First-principles data

Calculations on the reaction AlH2(Cp)* → AlH2* + (Cp)* on Al/Co-terminated CoAl(110) with rev-vdW-DF2 (remark: this method puts whole depositions too far uphill) yield a reaction energy (each species adsorbed separately) of 0.27 eV.
With RPBE//rev-vdW-DF2, we obtain for the N$_{2}$H$_{4}$* + F* → NH$_{2}$NH* + HF* step on the (110) surface of W (remark: not checked against measurements) a reaction energy (each species adsorbed separately) of 0.22 eV.